rVV10 predicts that rhombohedral Li1 O6 Ru1 Sb2 in R3, #146 has a volume of 12.6 Å³ per atom.
PET-OMat-S (machine-learned potential) predicts that tetragonal Al2 Fe3 Ga1 in P4/mmm, #123 has a volume of 12.0 Å³ per atom.